## Rb2W2O7 in P21/c
r2SCANh, of the electrons alone, at long wavelengths results
birefringence: 0.215
refraction index: 1.892

## CrSiS3 in R-3
Boltzmann equation in r2SCAN+rVV10 results
fraction of the phonon thermal conductivity carried by interband tunneling at 300 K (r2SCAN BTE): 0.00 %
mean fractional phonon linewidth ⟨Γ/ω⟩ at T = 300 K from vdW-corrected r²SCAN: 0.4 %